DFT results

| formula | space group | theory | volume [Å³ per atom] |
|---|---|---|---|
| Heusler TiFe$_{2}$Si | - | r2SCAN | 11.2 |
| FeAgGa | P4/nmm | r2SCAN | 14.5 |
| monoclinic K$_{3}$CsAs$_{2}$O$_{5}$ | #8 | r2SCAN | 20.6 |
| tetragonal Al$_{2}$NiS$_{4}$ | #91 | r2SCAN | 17.4 |
| Ra4CeMn3O12 | R-3m | r2SCAN+U | 14.6 |
| YMg2Cu2 | I4/mmm | r2SCAN | 19.5 |
| monoclinic MnSrRbBr$_{5}$ | #15 | r2SCAN+U+rVV10 | 37.3 |
| trigonal PdCu$_{2}$Rb$_{3}$F$_{9}$ | #164 | r2SCAN | 14.2 |